ZnGdCsSe3 (space group Cmcm) (U: 5, valence: 3) was studied in r2SCAN+U, with Gd³⁺ and U = 5 eV, where its position of the highest filled 4f level by r2SCAN+U equals -7.3 eV and its position of the lowest empty 4f level by r2SCAN+U equals 4.6 eV.